Simulation summary

* wurtzite gallium nitride (P6₃mc, #186), V_Ga-V_N associate, charge +2, spin 1, about Cs symmetry, nucleus: Ga with 4 N at 1.92 to 1.95 Å, 1.92 Å from the atom with the most spin, mean of 2 alike: DD-PBE0 on HSE06 geometries (remark: the isotropic part lacks core polarization) ⁶⁹Ga isotropic hyperfine coupling -50.5 MHz, dipolar hyperfine coupling T(⁶⁹Ga) (A∥ = A_iso + 2T) -0.60 MHz